Calculated properties

Within HSE06 with spin–orbit coupling, p-type carriers in Na6Ge2S7 (space group C2/c) (remark: The holes are so heavy that they may hop rather than move in bands, which the calculation assumes) is found to have a Seebeck coefficient at 300 K (doping 1e+18 per cm³) of 705 μV/K, a Seebeck coefficient at 300 K (doping 1e+19 per cm³) of 507 μV/K, a Seebeck coefficient at 300 K (doping 1e+20 per cm³) of 310 μV/K and a Seebeck coefficient at 300 K (doping 1e+21 per cm³) of 122 μV/K. P-type carriers in tetragonal SrC2 was studied in r2SCAN with spin–orbit coupling, where its Seebeck coefficient at 300 K (doping 1e+18 per cm³) equals 701 μV/K, its Seebeck coefficient at 300 K (doping 1e+19 per cm³) equals 503 μV/K, its Seebeck coefficient at 300 K (doping 1e+20 per cm³) equals 307 μV/K and its Seebeck coefficient at 300 K (doping 1e+21 per cm³) equals 132 μV/K. Conduction-band electrons in Ni3InN (space group Pm-3m) was studied in r2SCAN with spin–orbit coupling (remark: The undoped crystal's own electrons and holes change the coefficient by 10 μV/K or more up to 10²¹ per cm³ at 300 K, up to 10²¹ at 600 K and up to 10²¹ at 900 K, and the second set's often at heavier doping and lower temperature too. Those values, of which some even have their sign reversed, hang on the overlap, and on giving electrons and holes the same relaxation time. r2SCAN can close a real gap. HSE06 gives these bands no gap), where its Seebeck coefficient at 300 K (doping 1e+18 per cm³) equals 8 μV/K, its Seebeck coefficient at 300 K (doping 1e+19 per cm³) equals 8 μV/K, its Seebeck coefficient at 300 K (doping 1e+20 per cm³) equals 8 μV/K and its Seebeck coefficient at 300 K (doping 1e+21 per cm³) equals 7 μV/K. Within r2SCAN with spin–orbit coupling, holes in Lu2SiO5 (space group P21/c) (remark: The holes are so heavy that they may hop rather than move in bands, which the calculation assumes) is found to have a Seebeck coefficient at 300 K (doping 1e+18 per cm³) of 734 μV/K, a Seebeck coefficient at 300 K (doping 1e+19 per cm³) of 536 μV/K, a Seebeck coefficient at 300 K (doping 1e+20 per cm³) of 337 μV/K and a Seebeck coefficient at 300 K (doping 1e+21 per cm³) of 137 μV/K.